Calculated properties

- Sr4PbO5 in I4, #79, neutral Cu in an interstitial position, 30-atom cell: HSE computed maximum bandgap in the neighbourhood of the Fermi energy 1.290 eV, computed energy gap between occupied and unoccupied states 1.096 eV, total spin magnetic moment of the cell 1 μ_B, maximum site-projected spin moment 0.119 μ_B